DFT results

PBEsol gives a (112̄0) slab of InGa₂Al₂Sb₅ (indium gallium aluminum antimonide) [R3m] (8.8-Å-thick slab) an ionization potential of 4.69 eV.
r²SCAN+SOC gives Ta on the Hf site in D023 Al₃Hf [I4/mmm] (1 of 10 replaced) a density of states within about 0.4 eV of the Fermi level of 0.265 states/eV per atom.
PBEsol gives intermetallic AgAl₄ [R3̄m] a volume of 16.2 Å³ per atom.
r²SCAN gives a (101̄0)-oriented intermetallic Be₂GaTi₃ surface [P3̄m1] (7.3-Å-thick slab) a density of states within about 0.2 eV of the Fermi level of 1.177 states/eV per atom.
BLYP gives wurtzite-derived ZnSiN₂ a theoretical band gap of 3.32 eV.
PBEsol predicts that NbTaLiNaO₆ [R3] (remark: doubtful: it includes the strain energy of another functional's geometry) has an energy of mixing from NaLiNb2O6 and NaLiTa2O6 in the R3 structure of 1.884 meV/atom.
PBEsol predicts that a (110)-oriented chalcopyrite Ga₂PAs surface [I4̄2d] (13.7-Å-thick slab) has a surface energy of 0.80 J/m².
SevenNet-0 (machine-learned potential) predicts that Cu₂InAlO₄ (copper indium aluminum oxide) [R3̄m] has a bulk modulus of 139 GPa.